crystal	symmetry	theory	remark	energy of mixing ΔE_mix (reference states: Cs₂SrSn₂S₄ and Rb₂SrSn₂S₄, both in space group C2/m) [meV/atom]
CsRbSrSn2S4	Cm	LAK	doubtful: it includes the strain energy of another functional's geometry	3.057